Compound & Space group & System & Functional & Remark & ⁵⁹Co isotropic hyperfine parameter a [MHz] & Anisotropic ⁵⁹Co hyperfine parameter b (A∥ = a + 2b) [MHz] \\
\hline
m-hafnium dioxide & - & Co in an interstitial position, charge +3, spin 1, about Ci symmetry, nucleus: Co with 4 O at 1.82 to 1.84 Å and 2 Hf at 2.59 Å, part of the defect and with the most spin & HSE06 & transition-metal guests' couplings missed their lab check; the orbital term is left out, and may be large & 80.3 & -32.0 \\
monoclinic indium gallium zinc oxide (InGaZnO4) & P2/m & Co at the Ga position, Ga and Zn ordered in rows, charge 0, spin 2, about Cs symmetry, nucleus: Co with 5 O at 1.87 to 2.16 Å, part of the defect and with the most spin & HSE06 & transition-metal guests' couplings missed their lab check; the orbital term is left out, and may be large & -159 & 43.9 \\